Relaxed structures from a DFT study of N on O's site next to Si on La's site in La2O3 (P-3m1); at a 4-fold site of O

They can include metastable forms, forms that only their symmetry keeps from distorting, and reference structures, such as a clean host or a free molecule. Many lattices were held, and may come from another functional. Learned potentials proposed many of the starting structures, and made any amorphous part.

A supercell with the defect (27 La, 1 N, 41 O and 1 Si atoms, charge +2), relaxed in r2SCAN:
70
Lattice="9.8381 -3.408 0 1.9676 -10.224 -6.127 -1.9676 10.224 -6.127" pbc="T T T"
La 1.979 -1.208 -10.897
La 5.951 -1.259 -10.841
La 7.872 -4.577 -10.688
O 3.918 -2.308 -10.178
O 1.986 1.133 -10.189
O 7.966 -2.257 -10.091
O 9.878 -5.704 -10.026
O 5.923 -1.149 -8.411
O 7.794 2.236 -8.435
O 3.946 2.357 -8.362
O 3.939 -4.546 -8.347
O 0.021 2.364 -8.316
O 5.952 -7.975 -8.187
O 9.783 -7.983 -8.161
O 7.837 -4.509 -8.229
O 1.964 -1.081 -8.182
La 3.949 -2.275 -7.766
La 1.981 1.227 -7.759
La 1.984 -5.708 -7.653
La 9.815 -5.672 -7.684
La 7.909 -2.204 -7.684
La 5.864 1.121 -7.745
La 7.867 -9.201 -7.59
La 5.87 -5.677 -7.639
La 7.855 4.449 -7.564
La -0.019 4.675 -7.61
La 3.935 4.655 -7.584
O 5.777 -10.391 -6.331
O 9.841 -10.33 -6.187
O 1.97 3.548 -6.229
O 3.935 -6.745 -6.137
O 2.068 -3.355 -6.091
O 9.821 -3.336 -6.072
O 4.025 0.038 -6.127
O 7.787 -0.023 -6.129
O 5.936 3.367 -6.148
O -0.442 6.534 -6.101
O 7.888 -6.67 -5.954
O 5.713 -3.266 -6.043
O 4.265 6.621 -5.96
La 1.929 -1.061 -4.992
La 9.819 -7.895 -4.65
La 3.902 -4.388 -4.659
La 5.917 -1.144 -4.719
La 1.985 5.638 -4.671
La 1.995 -7.862 -4.614
La 5.889 -7.791 -4.616
La 7.91 -4.539 -4.581
La -0.01 2.246 -4.586
La 3.979 2.209 -4.564
La 7.844 2.221 -4.562
O 7.796 -9.129 -4.186
O 2.043 -5.573 -3.922
O 10.027 -5.571 -3.871
O 5.788 -5.543 -3.892
O 7.836 -2.237 -3.903
O 1.992 1.04 -3.904
O 0.007 4.499 -3.925
O 3.92 4.453 -3.919
O 5.871 1.002 -3.804
O 3.746 -2.029 -3.695
O 7.903 -4.62 -2.202
O 0.027 2.237 -2.159
Si 4.127 -2.177 -2.069
O 5.633 -1.5 -1.994
O 4.004 -3.829 -1.918
La 7.927 -2.37 -1.462
La 1.978 1.13 -1.494
N 3.065 -1.184 -1.07
O 0.062 -0.116 -0.175

A supercell with the defect (27 La, 1 N, 41 O and 1 Si atoms, charge +2), relaxed in HSE06:
70
Lattice="9.8381 -3.408 0 1.9676 -10.224 -6.127 -1.9676 10.224 -6.127" pbc="T T T"
La 1.986 -1.208 -10.914
La 5.958 -1.26 -10.824
La 7.865 -4.583 -10.678
O 3.916 -2.316 -10.184
O 1.985 1.13 -10.187
O 7.971 -2.26 -10.088
O 9.885 -5.699 -10.027
O 5.922 -1.154 -8.412
O 7.781 2.226 -8.438
O 3.942 2.359 -8.361
O 3.936 -4.556 -8.337
O 0.022 2.358 -8.321
O 5.967 -7.982 -8.19
O 9.792 -7.979 -8.151
O 7.831 -4.514 -8.223
O 1.967 -1.078 -8.172
La 3.946 -2.281 -7.77
La 5.855 1.116 -7.754
La 1.983 1.224 -7.775
La 1.985 -5.725 -7.657
La 9.82 -5.668 -7.695
La 7.913 -2.203 -7.695
La 7.878 -9.211 -7.601
La 5.865 -5.692 -7.645
La 7.829 4.434 -7.557
La -0.022 4.675 -7.615
La 3.92 4.666 -7.59
O 5.769 -10.398 -6.347
O 1.952 3.625 -6.268
O 9.827 -10.353 -6.195
O 3.937 -6.781 -6.16
O 2.077 -3.328 -6.074
O 7.784 -0.048 -6.125
O -0.012 0.071 -6.061
O 4.028 0.058 -6.124
O 5.946 3.364 -6.138
O -0.465 6.521 -6.112
O 5.668 -3.24 -6.033
O 4.286 6.607 -5.962
O 7.886 -6.661 -5.924
La 1.92 -1.053 -4.987
La 5.926 -1.144 -4.724
La 1.998 -7.859 -4.602
La 9.811 -7.885 -4.634
La 5.889 -7.779 -4.602
La 7.913 -4.549 -4.565
La 3.895 -4.36 -4.645
La -0.026 2.235 -4.571
La 7.854 2.226 -4.554
La 1.984 5.621 -4.649
La 3.999 2.194 -4.547
O 7.79 -9.131 -4.18
O 2.04 -5.575 -3.929
O 10.023 -5.572 -3.862
O 5.775 -5.539 -3.895
O 7.835 -2.245 -3.899
O 1.995 1.059 -3.913
O 3.919 4.444 -3.911
O 0.005 4.491 -3.914
O 5.887 1.004 -3.803
O 3.749 -2.007 -3.706
O 7.894 -4.626 -2.206
O 0.022 2.229 -2.162
Si 4.128 -2.16 -2.083
O 5.637 -1.493 -2.004
O 4.006 -3.81 -1.949
La 7.928 -2.383 -1.463
La 1.982 1.131 -1.502
N 3.075 -1.166 -1.08
O 0.074 -0.136 -0.194

A supercell with the defect (27 La, 1 N, 41 O and 1 Si atoms, charge +2), relaxed in PBEsol:
70
Lattice="9.8381 -3.408 0 1.9676 -10.224 -6.127 -1.9676 10.224 -6.127" pbc="T T T"
La 1.984 -1.205 -10.908
La 5.953 -1.26 -10.825
La 7.862 -4.582 -10.677
O 3.914 -2.318 -10.175
O 1.975 1.129 -10.168
O 7.966 -2.262 -10.083
O 9.883 -5.696 -10.02
O 5.92 -1.158 -8.414
O 7.788 2.227 -8.442
O 3.943 2.353 -8.364
O 3.942 -4.565 -8.338
O 0.014 2.363 -8.323
O 5.968 -7.993 -8.22
O 9.804 -7.977 -8.156
O 7.828 -4.517 -8.221
O 1.964 -1.078 -8.159
La 3.945 -2.287 -7.763
La 5.86 1.113 -7.755
La 1.979 1.229 -7.771
La 1.991 -5.735 -7.657
La 9.817 -5.666 -7.692
La 7.91 -2.203 -7.694
La 7.885 -9.2 -7.6
La 5.863 -5.712 -7.645
La 7.808 4.432 -7.558
La -0.022 4.677 -7.615
La 3.918 4.656 -7.595
O 5.795 -10.37 -6.315
O 1.955 3.632 -6.281
O 9.839 -10.351 -6.192
O 3.937 -6.851 -6.209
O 5.957 3.383 -6.162
O 2.1 -3.322 -6.064
O 9.817 -3.33 -6.065
O 7.78 -0.042 -6.128
O 4.035 0.06 -6.113
O -0.472 6.532 -6.123
O 5.652 -3.231 -6.017
O 4.275 6.605 -5.956
O 7.871 -6.686 -5.939
La 1.914 -1.05 -4.997
La 5.924 -1.133 -4.727
La 1.993 -7.859 -4.602
La 9.814 -7.888 -4.638
La 5.889 -7.799 -4.606
La 7.901 -4.552 -4.576
La 3.897 -4.33 -4.623
La -0.031 2.231 -4.578
La 7.862 2.229 -4.554
La 1.994 5.619 -4.647
La 3.995 2.184 -4.548
O 7.802 -9.133 -4.161
O 2.046 -5.574 -3.934
O 5.77 -5.554 -3.908
O 10.002 -5.579 -3.885
O 7.833 -2.251 -3.906
O 1.989 1.06 -3.917
O 3.922 4.44 -3.909
O 0.008 4.492 -3.916
O 5.897 1.016 -3.806
O 3.741 -1.982 -3.7
O 7.882 -4.62 -2.218
O 0.013 2.226 -2.178
Si 4.138 -2.15 -2.066
O 4.014 -3.82 -1.961
O 5.659 -1.471 -2.003
La 7.929 -2.381 -1.467
La 1.976 1.143 -1.495
N 3.095 -1.16 -1.025
O 0.069 -0.135 -0.199

A supercell with the defect (27 La, 1 N, 41 O and 1 Si atoms, charge +2), relaxed in RPBE:
70
Lattice="9.8381 -3.408 0 1.9676 -10.224 -6.127 -1.9676 10.224 -6.127" pbc="T T T"
La 1.979 -1.203 -10.895
La 5.952 -1.261 -10.841
La 7.866 -4.581 -10.69
O 3.917 -2.309 -10.183
O 1.987 1.134 -10.189
O 7.97 -2.258 -10.095
O 9.877 -5.7 -10.03
O 5.922 -1.15 -8.412
O 7.791 2.237 -8.435
O 3.949 2.358 -8.363
O 3.937 -4.544 -8.344
O 0.022 2.363 -8.313
O 5.96 -7.975 -8.179
O 9.784 -7.979 -8.161
O 7.832 -4.509 -8.227
O 1.964 -1.078 -8.18
La 3.949 -2.274 -7.767
La 1.984 1.23 -7.758
La 1.983 -5.71 -7.654
La 9.813 -5.67 -7.686
La 7.91 -2.204 -7.685
La 5.865 1.121 -7.743
La 7.874 -9.202 -7.59
La 5.866 -5.679 -7.639
La 7.864 4.453 -7.564
La -0.02 4.673 -7.611
La 3.933 4.652 -7.584
O 5.771 -10.39 -6.327
O 9.845 -10.333 -6.193
O 1.972 3.552 -6.236
O 3.935 -6.742 -6.137
O 2.063 -3.355 -6.088
O 9.816 -3.335 -6.07
O 4.029 0.047 -6.129
O 7.785 -0.027 -6.133
O 5.932 3.356 -6.137
O -0.441 6.532 -6.108
O 5.708 -3.26 -6.041
O 4.254 6.616 -5.954
O 7.897 -6.661 -5.944
La 1.927 -1.059 -4.994
La 3.9 -4.388 -4.662
La 5.92 -1.146 -4.723
La 1.986 5.637 -4.673
La 1.998 -7.86 -4.615
La 9.819 -7.889 -4.65
La 5.891 -7.788 -4.617
La 7.914 -4.539 -4.579
La -0.009 2.245 -4.59
La 3.986 2.206 -4.567
La 7.844 2.222 -4.566
O 7.796 -9.132 -4.196
O 2.042 -5.575 -3.923
O 10.037 -5.563 -3.86
O 5.787 -5.542 -3.894
O 7.838 -2.237 -3.902
O 1.995 1.04 -3.908
O 3.916 4.448 -3.917
O 0.007 4.498 -3.929
O 5.877 0.999 -3.805
O 3.74 -2.026 -3.705
O 7.905 -4.624 -2.196
O 0.029 2.237 -2.162
Si 4.123 -2.181 -2.066
O 5.642 -1.498 -1.986
O 3.997 -3.846 -1.918
La 7.936 -2.371 -1.461
La 1.98 1.126 -1.5
N 3.047 -1.184 -1.065
O 0.066 -0.114 -0.182
